DFT results

CaLa2VO6 (P21/c) was studied in r²SCAN+U shifted to the HSE06 gap, where its lowest photon energy with direct absorption coefficient α_dir ≥ 1 μm⁻¹ equals 2.99 eV, its calculated optical absorption onset relative to Eg equals 0.29 eV, its lowest photon energy with direct absorption coefficient α_dir ≥ 10 μm⁻¹ equals 4.74 eV, its coefficient of direct absorption for 589 nm light equals 0.00 per μm and its limiting efficiency of a 0.5-micrometre-thick solar cell based on the direct absorption spectrum equals 2.9 %.